Calculated properties

r²SCAN+rVV10 gives a polar Pca2_1 Hf$_{0.5}$Zr$_{0.5}$O$_{2}$(001) slab between the (110) faces of two chromium electrodes shorted together (8 cation planes thick, ordered alloy, bcc Cr strained to fit the film, abrupt single-domain model, polarization counted from cubic fluorite, at the interface that the polarization points away from) (remark: not checked against measurements; the electrode is strained by up to 5.4%) a N$_{contacts}$/A for O(film)–Cr(electrode) of 20.2 per nm², a shortest distance from a film oxygen atom to an electrode chromium atom of 1.90 Å, a mean separation of film O and electrode Cr atoms in contact across the interface of 1.99 Å, a N$_{contacts}$/A for Hf(film)–Cr(electrode) of 15.1 per nm², a shortest distance from a film hafnium atom to an electrode chromium atom of 2.84 Å and a mean separation of film Hf and electrode Cr atoms in contact across the interface of 3.32 Å.